With r²SCAN, we obtain for S at the Σ11 (332)[1-10] STGB of Cu (fcc) (0.83 solute atoms per nm²) (remark: this method missed its lab check) a minimum segregation energy over all sites, relative to the most stable bulk Cu site (negative if bound) of -0.68 eV.